Formula  Space group  Case  Method  Remark  Result
gaseous IrH2⁻  -  singlet, anion of: iridium dihydride  ωB97M-V//ωB97X-D3(BJ)  a ground state's spin is unsure  singlet–triplet splitting ΔE_ST (triplet minus singlet, no ZPE) -0.03 eV
product-side complex along the gas-phase abstraction path from WCl₅ + CH₃ to WCl₄ + CH₃Cl  -  S = 1  ωB97M-V//ωB97X-D3(BJ)  not checked against measurements; strong spin-orbit coupling is left out  relative enthalpy at 298 K (vs. separated reactants) -152.7 kJ mol⁻¹
NH3 adsorbed on Rh(111) precovered with 1.9 (Cp) per nm²  -  1.57 nm² cell  RPBE//rev-vdW-DF2  the same calculation in rev-vdW-DF2 missed its lab check on clean surfaces  adsorbate binding energy (negative = attractive) -0.28 eV
lanthanum thallium carbide (La₃TlC)  #221  DFT-r2SCAN optimised crystal structure  PBEsol + Boltzmann transport with a constant mean free path  the same calculation in r2SCAN missed its lab check  ordinary low-field Hall coefficient R_H at 295 K (negative for electrons) 4.97 ×10⁻¹⁰ m³/C
titanium aluminide (TiAl)  #123  F trapped at a vacancy of Al, F neighboring 4 Ti, incl. Al vacancy formation, μ_F from F₂(g), μ_Al from pure Al  PBEsol on rescaled r2SCAN geometries  not checked against measurements; run without spin, though r2SCAN would give the crystal moments  solution energy without ZPE correction -1.00 eV; solution energy E_sol with r²SCAN ZPE -0.97 eV
Zr-Ga-Sn compound Zr₅GaSn₃  #193  DFT-r2SCAN optimised crystal structure  PBEsol  -  ρ₀λ product along a (constant mean free path approximation) 37.1 ×10⁻¹⁶ Ω m²; resistivity–mean free path product for transport along c, constant-λ approximation 12.1 ×10⁻¹⁶ Ω m²; resistivity scaling figure of merit ρλ (constant-λ approximation, from orientation-averaged σ) 22.0 ×10⁻¹⁶ Ω m²
vacancy of Se beside a vacancy of Se across the layer in free-standing monolayer GeSe (puckered)  -  -  r2SCAN+rVV10  an unsure charge correction; such values missed their lab check  (+2/+1) CTL above the VBM -0.69 eV; (+2/+1) CTL below the CBM 2.30 eV; vacuum-referenced (+2/+1) charge transition level -5.68 eV
Ni-Al compound Ni₂Al₃  #164  Mg-on-Al substitution, Al 1a site  r2SCAN  not checked against measurements  formation energy relative to the most stable Mg site in the extreme Ni-rich limit, where a native defect has zero formation energy 0.08 eV; formation energy relative to the most stable Mg site in the extreme Al-rich limit, where a native defect has zero formation energy 0.48 eV; E_f − E_f,min for Mg sites at mid-range chemical potentials 0.16 eV
beta-silicon nitride  -  C-on-N substitution, charge 0, spin 1/2, on the N site with 3 Si at a mean 1.73 Å, about C3h symmetry, nucleus: Si with 4 N at 1.73 to 1.74 Å, 3.38 Å from the atom with the most spin, mean of 6 alike  PBEsol on HSE06 geometries  the isotropic part lacks core polarization  A_iso(²⁹Si) 1.85 MHz; anisotropic part b of the silicon-29 hyperfine interaction (where A∥ = a + 2b) -0.53 MHz
a-BN with sp² hybridization  -  reaction B-N + NH3 → B-NH2 + H-N of one molecule with one B-N bond, one site selected for a low-lying transition state and product, d(B–N) = 1.51 Å, ∠B–N–B = 105° and 135° involving this bond, attacked B with 3 N neighbors, leaving N with 3 B  r2SCAN+rVV10  barely checked against measurements; the glass is a bond-switching model; probably about 0.2 eV too low, to judge by coupled cluster on molecules; the highest of 2 saddles; the molecule is no longer intact at the start  barrier to reaction from the molecule's energetically most favourable state beside the bond 0.62 eV
gas-phase dissociative electron attachment e⁻ + CH3CF2 → CH2=CF2 + H⁻  -  parent molecule: 1,1-difluoroethyl radical  B2GP-PLYP-D3(BJ)//ωB97X-D3(BJ)  not checked against measurements  thermodynamic threshold energy at 0 K 1.18 eV
ZnO (P63mc) at a doping level of 2.6×10²¹ cm⁻³ (6.25% substitution of O by H)  -  neutral impurities periodically arranged on sites of 3m symmetry, undoped crystal's r2SCAN cell dimensions, no spin-orbit interaction  r2SCAN  not checked against measurements; another form is close in energy, and other methods may prefer it  E_F − E_C (rigid-band approximation, undoped host at the same electron concentration) 1.769 eV; g(E_F) of the undoped host in the rigid-band model at equal electron concentration 3.3e+21 per eV per cm³
polar o-phase (Pca21) Hf₀.₂₅Zr₀.₇₅O₂ containing uncompensated O vacancies at a site concentration of 4.69%  -  0 GPa, one Zr₂₄Hf₈O₆₁ quasirandom supercell, spatially uniform +P to −P switching, tetragonal pathway  r2SCAN+rVV10  this method missed its lab check; real films switch at far lower fields  homogeneous-switching coercive field from the path's steepest slope, forward 12.6 MV/cm; intrinsic switching field from the maximum slope of the energy path, backward 12.8 MV/cm
SiH3SiH2 adsorbed on Mo(110) precovered with 8.0 O per nm²  -  1.12 nm² cell  rev-vdW-DF2  this method missed its lab check on clean surfaces; the layer rearranges into a higher form than its reference, and a lower one may exist; an adsorbate has partly split  formation energy (reference species: SiH₄(g), H₂(g)) -2.05 eV; adsorption energy penalty vs. the clean surface (positive = weaker binding) 0.20 eV
reaction Hf(N(CH3)2)2* → Hf(N(CH3)2)* + N(CH3)2* on Si-terminated HfSi(210) (axes b < c < a)  -  -  harmonic transition-state theory on RPBE//rev-vdW-DF2  the saddle has no imaginary mode on a rigid slab  log10(k_f/s⁻¹) at 200 °C -1.7; log10(k_f/s⁻¹) at 300 °C 0.9; log10(k_f/s⁻¹) at 400 °C 2.8; lg(k_rev/s⁻¹) at 300 °C, site-normalised, unit coverages 8.6
AlCl₃ adsorbate on non-crystalline Al₂O₃ with an areal density of 7.2 OH groups per nm²  -  undissociated, 0.90 molecules/nm²  ωB97M-V//r2SCAN+rVV10  not checked against measurements; one small patch, and a learned potential made the glass; counts from the monomer, though the vapour can be largely dimers; the surface is metastable, as it has a lower form; a bond of the surface opens  electronic adsorption energy ΔE_ads, exothermic negative -2.80 eV
bare silicon (001) surface with a 2×1 reconstruction  -  band of the Ge-H stretch of GeH bonded to B, Ge and two Si (one mode per cell) at the reacting site after the step BH3(g) → BH2* + H* (at the two atoms of one dimer (bare Ge and bare Ge)), cell covering 2.4 square nanometres  PBEsol  the product may have lower forms  wave number (harmonic) 1936 cm⁻¹
monoclinic (P21/c) HfO2 with Sc on 6.25% of the cation sites and compensating vacancies on 1.56% of the O sites  -  stress-free, one quasi-random Hf30Sc2O63 cell  r2SCAN+rVV10  -  CN_eff(Sc) 6.1; average length of bonds to Sc 2.125 Å; CN_eff(Hf) 6.7; average length of bonds to Hf 2.123 Å; CN_eff(O) 3.4; average length of bonds to O 2.124 Å
4H-silicon carbide  -  Tc-on-Si substitution, ground-state configuration in each charge state  r2SCAN  its two charges lie on unlike sites or axes; not checked against measurements  (0/-1) CTL above the VBM 1.95 eV; pressure coefficient of ε(0/-1) − E_V 3 meV/GPa; rate of change with pressure of E_C − E_T for the (0/-1) level -1 meV/GPa
amorphous InGaZnO4 of low density (5.24 g/cm³)  -  In atom (with a share of the trapped electrons; neighbours O at 2.08, 2.15 and 2.33 Å; nearest metal Zn at 2.64 Å; 1.46 Å from the defect) at an O vacancy holding one H (charge -1; as H on metal; the missing O was bonded to 1 In, 1 Ga and 1 Zn; nearest metals In at 1.5 Å, Ga at 1.7 Å, Zn at 1.9 Å, Zn at 3.4 Å and Zn at 3.4 Å)  LAK on r2SCAN geometries  such values missed their lab check, which had only other elements; a learned potential made the glass; metals trap two of the electrons, and in HSE06 such forms are almost never as stable as charge +1; the sign means little, as η is near 1  C_Q(¹¹⁵In) -378 MHz; η_Q 0.96
lone W adatom on an Mn-doped W(110) surface (1/4 of top-layer sites substituted)  -  -  r2SCAN+rVV10  this method missed its lab check on metal adatoms; the added element's arrangement is assumed  E_b of the adatom relative to the free atom (negative = bound) -6.707 eV
H_i defect in amorphous In-Ga-Zn oxide, cation ratio In:Ga:Zn = 2:1:1  -  E_F at CBM, ½H₂ as reference state, 171-atom structure no. 4  HISS  a learned potential made the glass; the activation energy is too high, to judge by measurements  formation plus migration energy for long-range diffusion, from the lowest-energy site, charge state +1 0.34 eV
amorphous multicomponent oxide with In, Ga and Zn cations in a mole ratio of 1:2:1  -  O atom (bonded to 2 In and 2 Ga; 2.45 Å from the defect) at an O vacancy holding one H (charge +1; as H on metal; the missing O was bonded to 1 In and 2 Ga; nearest metals Ga at 1.8 Å, In at 1.9 Å, Ga at 2.2 Å, Ga at 3.6 Å and Ga at 3.7 Å)  LAK on r2SCAN geometries  such values missed their lab check; a learned potential made the glass; includes a lasting rearrangement of the glass; the sign means little, as η is near 1  ¹⁷O quadrupolar coupling constant C_Q -3.96 MHz
(101) surface of α-cristobalite SiO₂ with 4.9 Q³ silanols/nm²  -  band of the O-H stretch of weakly hydrogen-bonded OH bonded to Si (4 modes per cell), cell covering 1.6 square nanometres  HSE06-D3(BJ)  not checked against measurements  out-of-plane IR intensity per cell 92 km/mol
gas-phase dissociative ionization e⁻ + Zr(OEt) → Zr⁺ + OEt + 2 e⁻  -  -  PBE0-D3(BJ)//ωB97X-D3(BJ)  not checked against measurements; an atom's spin-orbit lowering may be too small; a structure keeps a stray imaginary mode  thermodynamic threshold energy at 0 K 11.02 eV
CHCHCHCHC(ads) on IrAl(110) with Al/Ir termination  -  -  rev-vdW-DF2  -  shortest adsorbate-to-substrate C–Al bond distance 1.94 Å; shortest adsorbate-to-substrate C–Ir bond distance 2.04 Å; maximum C-C bond length within the adsorbate 1.48 Å; internal C-H bond length of the adsorbate 1.10 Å
amorphous Al₂O₃ film with W(110) top and bottom electrodes and 6.2 × 10¹⁴ cm⁻² of extra oxygen  -  O atom (bonded to 2 Al at 1.84 to 1.85 Å and 1 W at 2.17 Å; 3.1 Å from the defect's centre; 2.2 Å into the amorphous Al2O3 from the electrode's outer plane) at Al on W's site (in the electrode's outer plane) in a stack  r2SCAN ΔSCF  atoms' shifts narrowly missed their lab check; one small model of the interface; the stack has a lower, rebuilt form; includes a wider rearrangement of the stack; the shift's zero is unsure by a few tenths of an eV  O 1s binding energy shift with respect to the average in defect-free amorphous Al₂O₃ at 3–5.5 Å from the metal -1.53 eV
Si(OEt)4 adsorbed on bare Cu(111)  -  undissociated, 0.67 molecules/nm²  r2SCAN+rVV10  this method missed its lab check  electronic adsorption energy ΔE_ads, exothermic negative -1.34 eV
isolated Ru adatom at the B-type step of Ru(0001), triangular microfacet, with every third step-edge site occupied by Mn  -  -  PBEsol  functionals disagree on its spin; the added element's arrangement is assumed  E_step − E_terrace (adatom at the lower step edge) -0.605 eV
Si substituting for Sc at the coincidence interface of Al₃Sc(111) with Ta-terminated WC-type TaN(0001)  -  0.87 nm² of interface per solute atom, surface cell ratio 1:4, relative rotation 0°, residual TaN strain -1.6% / -1.6%  PBEsol  the same calculation in r2SCAN missed its lab check; an idealized interface, with no sites tried inside the TaN; the conductor would break within itself first  Rice-Wang change in work of separation per solute atom, solute on the TaN fracture surface (negative if embrittling) -0.05 eV
amorphous HfO2 with 6.7 OH per nm²  -  methoxo(methyl)bis(methylcyclopentadienyl)hafnium adsorbed on a full inhibitor layer of butanethiol (bound by BuSH + OH* → C4H9S* + H2O; 3.3 per nm²), 1.19 nm² cell  optB88-vdW//r2SCAN+rVV10  not checked against measurements; one patch of a glass that a learned potential made  energy of molecular adsorption, with negative values meaning bound -1.32 eV
CHNHC/Ni(111)  -  -  rev-vdW-DF2  -  shortest adsorbate-to-substrate C–Ni bond distance 1.82 Å; shortest adsorbate-to-substrate N–Ni bond distance 2.20 Å; max. C-N bond length (adsorbate) 1.42 Å; internal N-H bond length of the adsorbate 1.03 Å; internal C-H bond length of the adsorbate 1.10 Å